First-principles data

Calculations on Ti substituting for Sc (next to 4 Pt and 4 Rh) in Sc3Rh2Pt in P4/mmm (8.33% Ti) with PBEsol yield a density of electronic states g(E) within roughly 0.4 eV on either side of the Fermi level of 0.605 states/eV per atom.